Computed values

Calculations on a (0 0 1)-oriented surface of Ba2IrO4 (No. 142) (top layer O, then Ba) with DFT-r2SCAN yield a surface relaxation Δz of the outer O atoms (relative to the slab center, outward positive) of 0.01 Å.
Calculations on the (110) surface of C4H8Cl2NpO3 (C2/c) (ending in H (out of HC) over H, C, half a plane of H, half a plane of C, half a plane of H, C, O, C (out of HC) and O) with r²SCAN+rVV10 yield a surface relaxation Δz of the outer H atoms (relative to the slab center, outward positive) of -0.10 Å.
Calculations on a (0 0 1)-oriented surface of Ba(AsF6)(BF4) (No. 62) (top layer half a layer of F, then 2 F, As, half a layer of F and 2 F) with DFT-r2SCAN yield a surface relaxation Δz of the outer F atoms (relative to the slab center, outward positive) of -1.26 Å.
With r²SCAN+rVV10, we obtain for a (0 0 1)-oriented surface of ordered GeTe0.75Se0.25 (No. 13) (top layer 2 Ge, then Te3Se) a surface relaxation Δz of the outer Ge atoms (relative to the slab center, outward positive) of -0.28 Å.
With DFT-r2SCAN, we obtain for a (11-20)-oriented surface of HfNb3O6 (No. 148) (top layer O, then O (out of NbO2), NbO (out of NbO2) and NbO) a surface relaxation Δz of the outer O atoms (relative to the slab center, outward positive) of -0.12 Å.
With r²SCAN+rVV10, we obtain for a (0 0 1)-oriented surface of stannous sulfate (SnSO4) (No. 62) (top layer 2 O, then Sn and S) a surface relaxation Δz of the outer O atoms (relative to the slab center, outward positive) of -0.13 Å.
Calculations on the (001) surface of ScAs3S6 (P21/m) (ending in S (out of AsS2) over AsS (out of AsS2) and As) with r²SCAN+rVV10 yield a surface relaxation Δz of the outer S atoms (relative to the slab center, outward positive) of 0.09 Å.
Calculations on a (1 0 0)-oriented surface of C7H3NO4Pb (No. 14) (top layer half a layer of H, then H) with r²SCAN+rVV10 yield a surface relaxation Δz of the outer H atoms (relative to the slab center, outward positive) of -0.10 Å.
Calculations on a (1 1 0)-oriented surface of Cu2MoO4 (No. 70) (top layer O, then Cu2MoO2) with DFT-r2SCAN yield a surface relaxation Δz of the outer O atoms (relative to the slab center, outward positive) of -0.22 Å.
Calculations on a (0 1 0)-oriented surface of BaSrGa3 (No. 63) (top layer Ba, then Ga) with DFT-r2SCAN yield a surface relaxation Δz of the outer Ba atoms (relative to the slab center, outward positive) of 0.05 Å.
With DFT-r2SCAN, we obtain for the (001) surface of SrEr2O4 (Pnma) (ending in O over O and Sr) a surface relaxation Δz of the outer O atoms (relative to the slab center, outward positive) of -0.20 Å.
Calculations on a (11-20)-oriented surface of Chevrel-phase KMo6S8 (top layer S, then MoS) with DFT-r2SCAN yield a surface relaxation Δz of the outer S atoms (relative to the slab center, outward positive) of 0.04 Å.